Compound  Space group  Case  Theory  Remark  Result
KTlTe2  I4/mcm  -  vdW-DF-cx  -  mean atomic volume 34.2 Å³ per atom
In2GaTe2Se  I4mm  neutral point defect V_Te (next to 1 Ga and 5 In), 30-atom cell  r2SCAN  -  avg. 1NN radial relaxation around the defect (+ outward, − inward) -0.329 Å; largest displacement magnitude among host-lattice atoms 0.459 Å
tetragonal spinel nickel rhodite  -  point defect Br_O, 1 in 16  PBEsol  -  a 6.048 Å; unit cell dimension c 8.468 Å; doped-site bond distance d_avg, averaged over the 4 nearest neighbours 2.438 Å; per-atom volume change ΔV/V_0 3.681 %
InGa2P2Sb  Cm  (010) surface, 8.2 Å film  sX-LDA  -  calculated electronic band gap 1.44 eV
IrIBr2  C2  -  rev-vdW-DF2  doubtful: it includes the strain energy of another functional's geometry  ΔH_mix relative to IrI3 (C2/m) and IrBr3 (C2/m) 9.196 meV/atom
PtPd2Al  Fmmm  -  PBEsol  -  electronic density of states near the Fermi level (within about 0.4 eV) 0.586 states/eV per atom
Cd2SSe  Pmmn  (100) surface, 5.8 Å film  r²SCAN+D3(BJ)-ATM  -  surface energy γ 0.93 J/m²
FrNaS  Cmcm  -  r2SCAN  -  CBM effective mass 0.27 m_e
TaW2S6  Cm  point defect P_S (site 1 of 6), 1 in 30  r²SCAN+D3(BJ)  doubtful: the average over energy may be far from the value at the Fermi level itself, and can even change the other way  electronic density of states near the Fermi level (within about 0.4 eV) 0.309 states/eV per atom
dugganite-type Pb3Mn3P2TeO14  -  point defect Ge_P, 1 in 4  PBEsol  not the ground state  total magnetic moment per cell 29 μB; highest spin moment of any atom 4.069 μB
Sn3Si6C  Imm2  -  optB88-vdW  -  electronic density of states near the Fermi level (within about 0.2 eV) 0.124 states/eV per atom
Rh3Cu  P-6m2  (11-20) surface, 5.3 Å film  HSE12  -  calculated electronic band gap 0.00 eV
Ti3Cu2O (001)  P4_132  10.0 Å film  MACE-MPA-0 (machine-learned potential)  -  surface energy γ 1.93 J/m²
SrNi4Ga2  I4/mcm  -  PBEsol  -  B_0 121 GPa
Bi5SbTe9  P3m1  neutral point defect V_Te (site 5 of 9), 45-atom cell, from the pure elements  SOGGA  doubtful: it includes the strain energy of another functional's geometry  formation energy E_f 1.99 eV
Hf2Zn (100)  I4/mmm  6.4 Å film  HSE06  -  electronic density of states near the Fermi level (within about 0.2 eV) 0.960 states/eV per atom
Rh2Sb  Pnma  neutral Rh vacancy (site 2 of 2), 24-atom cell  HSE06  -  electronic density of states near the Fermi level (within about 0.4 eV) 0.441 states/eV per atom
InGa3Al3N7  R3m  neutral point defect V_Ga (site 1 of 3), 42-atom cell  PBEsol  doubtful: the moment doesn't fit the electron count, so bands are partly filled on this k-mesh  total magnetic moment per cell 2.817 μB; highest spin moment of any atom 0.520 μB
LaIr2Al2  -  thin (100)-oriented layer, about 8 Å thick (on the ordered crystal's own axes), with In for the outermost Al  r2SCAN  -  work function Φ 3.91 eV
Ru2AlSi  P4/mmm  point defect Cu_Ru, 1 in 16  HSE06  doubtful  substitution energy E_sub 1.15 eV
BiGaO3  Pcca  Cd substituting for Bi, 1 in 8  PET-OMat-S+D3(BJ) (machine-learned potential)  -  substitution energy E_sub 1.57 eV
SiGe3S8  P1  -  r²SCAN+D3(BJ)  -  CBM effective mass 0.86 m_e
CaIrAl5Ga  P4mm  -  PBEsol  -  electronic density of states near the Fermi level (within about 0.4 eV) 0.349 states/eV per atom; ΔH_mix relative to CaIrGa6 (P4/mmm) and CaIrAl6 (P4/mmm) -63.72 meV/atom
Ta5Ru6Pt  C2/m  -  r2SCAN  -  electronic density of states near the Fermi level (within about 0.4 eV) 0.539 states/eV per atom
W3VS5Se3  P3m1  neutral point defect Va_Se (site 1 of 3), 36-atom cell  BEEF-vdW  -  electronic density of states near the Fermi level (within about 0.4 eV) 0.175 states/eV per atom; spin polarization P close to the Fermi level -9.57 %; total magnetic moment per cell 0.979 μB; highest spin moment of any atom 0.310 μB
PdAsO4  I4_1md  -  r²SCAN+D3(BJ)-ATM  -  electronic density of states near the Fermi level (within about 0.4 eV) 0.330 states/eV per atom
CrRuIrGa (110)  F-43m  4.2 Å film  LDA  not the ground state; doubtful: it includes the strain energy of another functional's geometry  surface energy γ 2.52 J/m²
In4N2PAs  R3m  -  HSE06  -  electronic density of states near the Fermi level (within about 0.4 eV) 0.068 states/eV per atom
CaHgBr2 (11-20)  R-3m  6.2 Å film  HISS  doubtful: it includes the strain energy of another functional's geometry  surface energy γ 0.20 J/m²
Sc3Zn2Ga  P4/mmm  neutral point defect V_Sc (next to 4 Ga and 4 Zn), 24-atom cell, from the pure elements  PET-MAD-S 1.6 (machine-learned potential)  -  formation energy E_f 1.53 eV
Mg2YPd4Al  R-3m  -  HISS  -  electronic density of states near the Fermi level (within about 0.2 eV) 0.312 states/eV per atom
Sr4N2HBr  R-3m  S substituting for N, 1 in 8  r2SCAN  -  a 3.925 Å; unit cell dimension c 40.91 Å; doped-site bond distance d_avg, averaged over the 6 nearest neighbours 2.830 Å; per-atom volume change ΔV/V_0 2.708 %